InAl7N8 [Cm], O on N's site, an ordered alloy, on the 4b site with 3 Al + 1 In neighbours at a mean 1.92 Å by HSE06 => nearest-neighbour distance dNN of O (neighbour: Al), charge 0 1.83 Å, distance of the O atom from the lattice site, charge 0 0.28 Å, nearest-neighbour distance dNN of O (neighbour: Al), charge -1 1.76 Å, distance of the O atom from the lattice site, charge -1 0.57 Å
Al3YN4 [No. 8], O at the N position (ON), ordered alloy, lattice site 2a, coordination shell Al ×2, Y ×2 at avg. 1.99 Å by DD-RSH-CAM => nearest-neighbour distance dNN of O (neighbour: Al), charge +1 1.86 Å, distance of the O atom from the lattice site, charge +1 0.10 Å, nearest-neighbour distance dNN of O (neighbour: Al), charge -1 1.72 Å, distance of the O atom from the lattice site, charge -1 1.47 Å